First-principles data

| Compound | Space group | Method | Remark | Heat of formation [eV atom⁻¹] |
|---|---|---|---|---|
| PtPd3Ge2Si2 | P4mm | PET-OMat-S (machine-learned potential) | - | -0.47 |
| TaNb2W4Cu | R-3m | BLYP | doubtful: it includes the strain energy of another functional's geometry | 0.13 |
| Y3Ni2CuAl3 | P-62m | SevenNet-0 (machine-learned potential) | - | -0.56 |
| NbMoRuCo | F-43m | PET-OMat-S (machine-learned potential) | - | 0.15 |
| Li2HgGeTe2S2 | C2 | DFT-r2SCAN | - | -0.67 |
| Mn3Fe2IrSi6 | C2/m | DFT (LDA) | doubtful: it includes the strain energy of another functional's geometry | -0.55 |
| Y3Co7Pt2 | R-3m | DFT-r2SCAN | - | -0.32 |
| PbAs2S4 | R-3m | DFT-HSE06 | doubtful: it includes the strain energy of another functional's geometry | -0.08 |
| RhPtAl2 | P4/mmm | RPA@r2SCAN | - | -1.04 |
| Nb2WRe5 | Imm2 | DFT-HSE06 | doubtful: it includes the strain energy of another functional's geometry | -0.07 |
| Zr6CuSn | Pm-3 | DFT-HSE06 | doubtful: it includes the strain energy of another functional's geometry | -0.17 |
| SnIn4Se7 | P-3m1 | BEEF-vdW | - | -0.47 |